First-principles data

Q: What does transition-state theory with Eckart tunneling on PBE0-D3(BJ)//ωB97X-D3(BJ) give for the gas-phase ligand exchange MoO2Cl2 + Al(N(CH3)2)3 → MoO2(N(CH3)2)Cl + Al(N(CH3)2)2Cl (remark: not checked against measurements; overstated, as the saddle lies below the reactants; the pair may be trapped as a complex)?
A: The log10 of the rate constant in cm³ molecule⁻¹ s⁻¹ (100 °C, high-pressure limit) is -9.8, the log10 of the rate constant in cm³ molecule⁻¹ s⁻¹ (200 °C, high-pressure limit) is -10.9, the log10 of the rate constant in cm³ molecule⁻¹ s⁻¹ (300 °C, high-pressure limit) is -11.8 and the log10 of the rate constant in cm³ molecule⁻¹ s⁻¹ (400 °C, high-pressure limit) is -12.5.

Task: estimate the HSE06 result for the complex formed by substitutional Zr on the Hf site and the O vacancy in monoclinic HfO₂ (P2₁/c) (O site in a shell of 4 Hf, mean radius 2.20 Å, charge states +1 and 0 with net moments of 1 μB and 0 μB respectively, the +1 state being metastable) (remark: such barriers missed their lab check, and real ones can be far lower).
Answer: classical capture barrier from the configuration-coordinate curves (electron capture at charge +1) 0.33 eV and Marcus capture barrier (electron capture at charge +1) 0.31 eV

Q: What does r2SCAN+rVV10 give for the reaction O-H* + Hf(NMe2)4 → O-Hf(NMe2)3* + HNMe2 (with further changes of bonds; Hf(NMe2)4 = tetrakis(dimethylamido)hafnium) on a-Si₂N₂O with mixed termination (1.7 NH₂ + 3.4 OH + 3.4 NH per nm²) (simulation cell cross-section 1.18 nm²) (remark: one patch of a glass that a learned potential made; the slab has a lower form)?
A: The Bader charge of the reacting O atom at the transition state is -1.60 e, the Bader charge of the reacting H atom at the transition state is 0.47 e, the Bader charge of the reacting Hf atom at the transition state is 2.52 e and the Bader charge of the reacting N atom at the transition state is -1.17 e.

Q: What does HSE06 on r2SCAN geometries give for an O atom (bonded to 2 In, 1 Ga and 1 Zn; 3.61 Å from the defect) at an O vacancy (charge +2; the missing O was bonded to 2 In and 1 Ga; nearest metals In at 2.4 Å, In at 2.5 Å, Ga at 2.9 Å, Ga at 3.0 Å and Zn at 3.1 Å) in low-density a-InGaZnO₄ model with ρ = 5.53 g·cm⁻³ (remark: such values missed their lab check; a learned potential made the glass)?
A: The quadrupole coupling C_Q of ¹⁷O is 3.39 MHz.

Q: What does ωB97M-V//ωB97X-D3(BJ) give for gaseous WF5Cl (name: chloropentafluorotungsten)?
A: The Cl 3p share of the orbital emptied by vertical ionization is 86 %, the F 2p share of the orbital emptied by vertical ionization is 10 % and the root-mean-square radius of the orbital emptied by vertical ionization is 1.4 Å.

Q: What does transition-state theory on rev-vdW-DF2//r2SCAN+rVV10 give for the reaction O-H* + HfCpCl3 → O-HfCl3* + CpH (HfCpCl3 = trichloro(cyclopentadienyl)hafnium) on β-Si₃N₄(0001) surface terminated with 6.0 OH nm⁻² and 6.0 NH nm⁻² (1.50 nm² supercell, gas pressure 10 Pa) (remark: this method missed its lab check on sticking probabilities; includes a surface proton's move; the slab has a lower form; with estimated vibrations)?
A: The log10 of the net rate per site in s⁻¹, ignoring competing reactions (150 °C) is -9.1, the log10 of the net rate per site in s⁻¹, ignoring competing reactions (250 °C) is -7.8, the log10 of the net rate per site in s⁻¹, ignoring competing reactions (350 °C) is -6.8 and the log10 of the net rate per site in s⁻¹, ignoring competing reactions (450 °C) is -6.1.

Task: estimate the scalar-relativistic r2SCAN result for an isolated pair of neutral H and Rh atoms (lowest electronic state found).
Answer: energy of the next electron configuration found above the lowest (1.3 Å apart) 0.57 eV

Task: estimate the r2SCAN+rVV10//rev-vdW-DF2 result for the reaction SiH3F* → SiH2F* + H* on Si-terminated tetragonal MoSi2(112) (remark: the same calculation in rev-vdW-DF2 missed its lab check).
Answer: activation barrier from the adsorbed reactant 0.31 eV and energy of the transition state relative to the gas-phase reactant 0.01 eV